Computed values

| Formula | Space group | Case | Theory | Remark | Result |
|---|---|---|---|---|---|
| monoclinic zirconia | P21/c | defect pair of zirconium-site hafnium and zirconium-site aluminum, charge 0, spin 1/2, about C1 symmetry, nucleus: O with 1 Al at 2.11 Å and 2 Zr at 2.32 to 2.33 Å, with the most spin | r2SCAN on HSE06 geometries | a lower, rearranged state exists; in a test radical the isotropic part was over 25% off the all-electron value | isotropic hyperfine parameter a for ¹⁷O -97.1 MHz; ¹⁷O anisotropic HFCC A_aniso (A∥ = A_iso + 2A_aniso) -120 MHz |
| m-hafnium oxide | - | defect pair of the lithium interstitial and hafnium-site scandium, charge +1, spin 1/2, about C1 symmetry, nucleus: O with 3 Hf at 2.03 to 2.18 Å, 2.79 Å from the atom with the most spin | HSE06 hybrid DFT | - | isotropic hyperfine parameter a for ¹⁷O -6.66 MHz; ¹⁷O anisotropic HFCC A_aniso (A∥ = A_iso + 2A_aniso) -6.34 MHz; integrated spin magnetization in the atom's Voronoi volume 0.035 electrons; s-projected spin magnetization within the atom's PAW sphere 0.001 electrons; site-projected net spin of p character (PAW sphere) 0.032 electrons |
| theta-alumina | - | defect pair of the hydrogen interstitial and aluminum-site magnesium, charge -1, spin 1/2, on the Al site with 6 O at a mean 1.93 Å, about C1 symmetry, nucleus: O with 3 Al at 1.78 to 1.87 Å, 2.25 Å from the atom with the most spin | DD-PBE0 on HSE06 geometries | this charge is never the stable one | isotropic hyperfine parameter a for ¹⁷O -42.0 MHz; ¹⁷O anisotropic HFCC A_aniso (A∥ = A_iso + 2A_aniso) -6.60 MHz; electric quadrupole interaction constant eQV_zz/h of O-17 3.01 MHz; integrated spin magnetization in the atom's Voronoi volume 0.038 electrons |